Simulation summary

## wurtzite Al0.67Sc0.33N with B on 8.33% of the cation sites, stress-free, one quasi-random Al28Sc16B4N48 cell
r²SCAN+rVV10 results
V/N_cation: 22.43 Å³
c/a ratio: 1.516
average internal parameter u: 0.4027

## aqueous [CeF3(OH)]⁻, tetrahedral, doublet
ωB97M-V/SMD//B3LYP-D4 with no outer waters results
HOMO energy: -7.641 eV
energy of the lowest unoccupied molecular orbital (which may be diffuse): 0.525 eV
solvation energy ΔE_solv in implicit solvent: -303.1 kJ mol⁻¹
dipole moment (origin at the center of mass): 1.28 D

## thermal ALD, film: RuAl, starting surface: RuAl(100), Al-terminated, pulse sequence: RuF5, AlCl3, H2, doses: 10 Pa for 2 s then 100 Pa for 10 s then 100 Pa for 10 s, with 5 s purges
a mean-field microkinetic model on RPBE//rev-vdW-DF2 (worse than guessing on published processes) results
remark: this model missed its lab check; saturation is unsure, as dense layers rebuild the surface; no growth of RuAl, with solid AlF3 favoured; that may be false, as this functional puts deposition too far uphill; not yet steady
net growth per cycle (GPC) of Al at 300 °C: -0.080 atoms/nm²
net growth per cycle (GPC) of Ru at 300 °C: -0.027 atoms/nm²

## cubic tantalum carbide [Fm-3m, #225], oxygen atoms randomly occupying carbon lattice sites, 12.0 defects per 100 lattice sites, i.e. 24% of the C sublattice
DFT (PBEsol) results
density ρ: 14.5 g cm⁻³
volume change relative to the perfect crystal with the same number of lattice sites (uncertainty at least 0.5 percentage points): 1.2 %

## NiSi(111) slab, Ni/Si-terminated, with adsorbed atomic I
rev-vdW-DF2 results
nearest-neighbour I_ads–Si_surf distance: 2.50 Å

## gas-phase dissociation SiCl(OEt) → SiCl + OEt
PBE0-D3(BJ)//ωB97X-D3(BJ) results
remark: not checked against measurements; a structure keeps a stray imaginary mode
energy required to break the bond at T = 0 K: 4.54 eV

## dissociation of adsorbed HF into F* and H* on Mo(110) at a F precoverage of 10.7 nm⁻², periodic surface cell of 1.12 square nanometres
optB88-vdW//rev-vdW-DF2 results
remark: the same calculation in rev-vdW-DF2 missed its lab check on clean surfaces' barriers; the layer rearranges into a higher form than its reference, and a lower one may exist; the layer has a lower arrangement that the search missed
reverse barrier referenced to the products adsorbed separately: 1.68 eV

## gas-phase dissociation Te(vinyl)Cl → Te(vinyl) + Cl
PBE0-D3(BJ)//ωB97X-D3(BJ) results
remark: not checked against measurements
energy required to break the bond at T = 0 K: 2.62 eV

## aqueous conversion of [Hf(HO2)(OH)(H2O)5]²⁺ (distorted dodecahedral, singlet, ligand bound by 1 O and 1 OH, protonated at coordinated O) to [Hf(O2)(H2O)5]²⁺ (pentagonal bipyramidal, singlet, ligand bound by 2 O), balanced by liquid water; ligand, in any protonation state: peroxide
PBE0-D3(BJ)/SMD//B3LYP-D4 with no outer waters results
remark: not checked against measurements
standard Gibbs free energy change at 25 °C: -1.1 kJ mol⁻¹

## a-In-Ga-O (cation ratio In:Ga = 2:1), In atom (neighbours O at 2.15, 2.21, 2.24, 2.34, 2.35 and 2.57 Å; H at 1.81 Å; nearest metal In at 2.89 Å; 1.81 Å from the defect) at interstitial H (charge -1; as H on metal; nearest metals In at 1.8 Å, In at 2.2 Å, In at 2.5 Å, In at 3.0 Å and In at 3.2 Å)
LAK ΔSCF on r²SCAN geometries results
remark: not checked against measurements; a learned potential made the glass; usually not the lowest form at this charge; includes a lasting rearrangement of the glass; without the cell's charged background, about 0.2 eV higher per unit of positive charge
In 3d binding energy relative to the average for indium in the defect-free film: 0.20 eV

## amorphous InGaZnO4, O atom (bonded to 3 In and 1 Zn; 3.08 Å from the defect) at interstitial H (charge -1; as H on metal; nearest metals In at 1.8 Å, In at 2.0 Å, Ga at 3.0 Å, Ga at 3.0 Å and In at 3.1 Å)
r2SCAN meta-GGA results
remark: not checked against measurements; a learned potential made the glass; usually not the lowest form at this charge; includes a lasting rearrangement of the glass; without the cell's charged background, about 0.2 eV higher per unit of positive charge; with the core hole its sign may differ
initial-state ΔBE(O 1s) vs. the O mean in the defect-free film: 0.22 eV
initial-state O 1s core-level shift (CLS) from the same atom's binding energy in the pristine structure: -0.18 eV

## gaseous La(tBu)Cl2, name: (tert-butyl)dichlorolanthanum
ωB97X-D3(BJ) results
centre-to-ligand La–C distance: 2.411 Å
centre-to-ligand La–Cl distance: 2.623 Å
smallest C–La–Cl bond angle: 110 degrees
largest ∠C–La–Cl: 111 degrees
∠Cl–La–Cl: 121 degrees

## gaseous Ru(NH2)⁺, quintet, cation of: amidoruthenium
B2GP-PLYP-D3(BJ)//ωB97X-D3(BJ) results
remark: the singlet is spin-contaminated, so the true gap may differ much
Eel(S = 0) − Eel(S = 2): 0.56 eV

## intermediate in the aqueous cleavage of the Si-O bond of Si(OH)3-OSiF3 (a cluster model of SiO2) by HF with H3O⁺, 3 further explicit waters, etchant at 1 mol/L, its parts already together, associative path; at this point: adduct
ωB97M-V/SMD//B3LYP-D4 results
Si-O Wiberg bond order (bond to the leaving group): 0.50
partial charge on the central Si from IAO population analysis: 1.94 e
IAO partial charge of the leaving oxygen atom: -1.04 e
WBI of the newly formed Si–F bond: 0.51

## an O vacancy with added N near the interface of amorphous HfO2 on amorphous InGaZn4O7, 1.0 Å into the amorphous HfO2 from interface 1
HSE06 hybrid DFT results
remark: one site in one model; the defect moves or rebonds away from this site; a lower structure may be missing; includes a wider rearrangement of the stack; not checked against measurements
energy required to remove the N atom to a free neutral atom at fixed defect charge +2: 1.55 eV

## methylated a-SiO2 (SiOCH model) with 2.8 Si-CH3 and 1.4 OH per nm², reaction O-[C4H12NSi]* + Ta(NMe2)5 → O-Ta(NMe2)4* + [C4H12NSi]NMe2 (Ta(NMe2)5 = pentakis(dimethylamido)tantalum) at a full inhibitor layer of bis(dimethylamino)dimethylsilane (bound by SiMe2(NMe2)2 + H* → SiC4H12N* + C2H7N; 0.7 per nm²), 10 Pa gas pressure, 1.45 nm² cell
transition-state theory on HSE06-D3(BJ)//r²SCAN+rVV10 results
remark: not checked against measurements; a higher saddle may lie on the way; from a constrained structure, not a true saddle; one patch of a glass that a learned potential made; the slab may have a lower form; with estimated vibrations
log10 of the site-normalized net reaction rate in s⁻¹ at 150 °C, with competing channels neglected: -31.3
log10 of the site-normalized net reaction rate in s⁻¹ at 250 °C, with competing channels neglected: -25.7
log10 of the site-normalized net reaction rate in s⁻¹ at 350 °C, with competing channels neglected: -21.9

## appearance of Br⁺ from gaseous InBr3(C2H4) under electron impact (co-products: InBr2(C2H4) + 2 e⁻)
PBE0-D3(BJ)//ωB97X-D3(BJ) results
remark: not checked against measurements
thermochemical onset at 0 K: 15.01 eV

## Zn–Ir pair (neutral atoms, isolated), lowest state found, impact parameter b = 0, vs. Ecm
scalar-relativistic MP2 results
remark: not checked against measurements; lacks spin-orbit coupling, which matters here
internuclear separation at closest approach for E = 100 eV: 1.110 Å

## Mg(NH2)⁺ + I + 2e⁻ channel in electron ionization of gaseous MgI(NH2)
B2GP-PLYP-D3(BJ)//ωB97X-D3(BJ) results
remark: not checked against measurements
thermochemical onset at 0 K: 10.61 eV

## K–Ag pair (neutral atoms, isolated), lowest-energy state found, ratio of the interatomic potential to the unscreened nuclear repulsion
scalar-relativistic r²SCAN results
remark: not checked against measurements
screening function Φ(R = 0.25 Å): 0.182
screening function Φ(R = 0.3 Å): 0.145
screening function Φ(R = 0.35 Å): 0.115
screening function Φ(R = 0.4 Å): 0.0920
screening function Φ(R = 0.45 Å): 0.0748
screening function Φ(R = 0.5 Å): 0.0616

## surface reaction Al(C2H5)2Br* → Al(C2H5)2* + Br* on the Al-terminated γ-TiAl(110) surface
RPBE//rev-vdW-DF2 results
remark: a reactant or product has no intact minimum; further bonds break past the saddle
forward activation barrier from the adsorbed reactant: 0.16 eV
transition-state level on the energy profile, with the gas-phase reactant as zero: -0.30 eV

## sphalerite-type GaN with Yb occupying 8.33% of the cation sublattice, stress-free, Ga44Yb4N48 SQS supercell, one configuration
DFT (PBEsol) results
remark: not checked against measurements
a-axis lattice constant: 4.550 Å

## an isolated pair of neutral I and Tl atoms, lowest electronic state found, relative to the separate atoms
scalar-relativistic CCSD(T) results
remark: not checked against measurements
interaction energy at a separation of 0.45 Å: 6415.4 eV
interaction energy at a separation of 0.5 Å: 4670.5 eV
interaction energy at a separation of 0.6 Å: 2636.7 eV
interaction energy at a separation of 0.7 Å: 1538.7 eV
interaction energy at a separation of 0.8 Å: 939.6 eV
interaction energy at a separation of 0.9 Å: 594.5 eV

## gaseous InF3(OMe2), name: (dimethyl ether)trifluoroindium
ωB97X-D3(BJ) results
centre-to-ligand In–F distance: 1.942 Å
interatomic distance d(In-O): 2.206 Å
smallest angle subtended at indium by two bonded fluorine atoms: 116 degrees
maximum bond angle θ(F-In-F): 123 degrees
smallest F–In–O bond angle: 94 degrees
largest ∠F–In–O: 99 degrees

## gas-phase reaction SiMe3(NHEt) → SiHMe3 + HN=CHMe
CCSD(T)//PBE0-D3(BJ) results
remark: not checked against measurements
reaction enthalpy at 298 K: 142.5 kJ mol⁻¹

## reaction Al(CH3CH(CH2)CH3)2(dmap)* → Al(CH3CH(CH2)CH3)2* + dmap* on Al-terminated θ-CuAl2(001), dmap: 1-dimethylamino-2-propoxide
harmonic transition-state theory on optB88-vdW//rev-vdW-DF2 results
remark: the same calculation in rev-vdW-DF2 missed its lab check on barriers; the barrier may be too low, as DFT didn't follow the whole path; DFT didn't follow the whole path
log10 k_fwd (s⁻¹) at 200 °C: 4.6
log10 k_fwd (s⁻¹) at 300 °C: 6.1
log10 k_fwd (s⁻¹) at 400 °C: 7.2
lg(k_rev/s⁻¹) at 300 °C, site-normalised, unit coverages: 5.7
log10 of the reactive sticking probability at 300 °C: 0.0

## a free-standing (101) film of 3 cation layers cut from non-polar orthorhombic (Pbcn) HfO2, indexed on a 4.9 × 5.7 × 5.2 Å cell, bare
HSE06 on r²SCAN+rVV10 geometries results
remark: not checked against measurements
E(parent bulk) − E(monoclinic P21/c bulk): 65.5 meV per cation

## wurtzite gallium nitride [P63mc, #186], K_Ga center
r2SCAN meta-GGA results
closest potassium–nitrogen distance, charge state +1: 2.36 Å
K dopant offset from the lattice site at q = +1: 0.06 Å
closest potassium–nitrogen distance, charge state 0: 2.35 Å
K dopant offset from the lattice site at q = 0: 0.09 Å
closest potassium–nitrogen distance, charge state -1: 2.30 Å
K dopant offset from the lattice site at q = -1: 0.13 Å

## HfMoP [P-62m], r2SCAN structure
LAK + Boltzmann transport with a constant relaxation time results
remark: the same calculation in r2SCAN missed its lab check on Hall coefficients for a constant mean free path; the mean Hall coefficient's sign depends on the scattering that is assumed; so anisotropic that a polycrystal's value can lie far from the mean
ordinary Hall coefficient for B ∥ a and ωcτ ≪ 1 at 295 K (RH < 0 for electrons): 1.99 ×10⁻¹⁰ m³/C
normal Hall coefficient at 295 K in a weak magnetic field parallel to c (negative for n-type conduction): -10.4 ×10⁻¹⁰ m³/C
direction-averaged ordinary low-field Hall coefficient RH at 295 K (negative for electrons): -2.15 ×10⁻¹⁰ m³/C

## adsorbate-free Cu (111) facet, surface Cu atom (bonded to 9 Cu, and to F of the adsorbate; level with the adsorbate-free surface's top heavy atom; one of 3 alike) beside reacted ClF (split into F (on Cu) and Cl (on Cu)), surface coverage 1.14 nm⁻²
RPBE ΔSCF on r²SCAN+rVV10 geometries results
remark: its lab check passed, but had no case like this; other products may be lower
EB(Cu 2p3/2) (EF = 0, calibrated to one experimental line): 932.36 eV
XPS chemical shift of Cu 2p3/2 from the substrate component: -0.45 eV

## cubic germanium [Fd-3m, #227], (111) intrinsic stacking fault
HSE06 on r²SCAN geometries results
planar fault energy: 68.6 mJ/m²

## low-k organosilicate glass (SiCOH) with a 1:3 CH3:Si ratio (Si30C10O55H30 supercell), one NO molecule, bottleneck geometry for a single cell: centre to nearest atom of the empty glass 1.8 Å, shortest guest–glass separation O···H 2.44 Å
r²SCAN+rVV10 results
remark: not checked against measurements; the glass is a bond-switching model; the search can miss sites where the gas takes an electron or reacts; the top is approximate, as no saddle converged
overall permeation barrier along the optimal minimum-energy path (MEP) through the glass, referenced to the isolated gas species: -0.04 eV
diffusion barrier (highest point on the lowest-barrier path through the glass, relative to the lowest-energy site): 0.25 eV
ZPE-corrected minus uncorrected permeation barrier: 0.02 eV